Calculated properties

According to r²SCAN, RhSb5Zr10 in I422 has a R at λ = 450 nm of 41 %, a R at λ = 550 nm of 44 %, a R at λ = 633 nm of 52 % and a R at λ = 650 nm of 54 %. According to r²SCAN, GeIn4 in C2/m has a 5s-projected local density of states at the Fermi level per eV per indium atom of 0.12, a 5p-projected local density of states at the Fermi level per eV per indium atom of 0.24, a 4s-projected local density of states at the Fermi level per eV per germanium atom of 0.069 and a 4p-projected local density of states at the Fermi level per eV per germanium atom of 0.34. At the r²SCAN level, Cu2GdLuO2S2 in P4mm shows a splitting between the top valence band and the next same-spin band of 0.00 eV. At the r²SCAN level, Ca7Ni4Sn13 in P4/m shows a L* value of 78, a colour parameter a* of -1, a b* value of 0.00 and a CIELAB chroma C* of 1.